We ran r2SCAN+rVV10 on a surface N atom (bonded to 5 Ti, and to In of the adsorbate; 0.1 Å below the adsorbate-free surface's top heavy atom) beside the adsorbed product of the step InMe3 → InMe2* + Me* on pristine TiN (100) facet (coverage 0.86 × 10¹⁴ cm⁻²) (remark: the product may have lower forms) and found that its min. N-Ti bond distance is 2.09 Å, its longest N-Ti bond distance is 2.21 Å and its r(N_surf–In_ads) is 2.45 Å.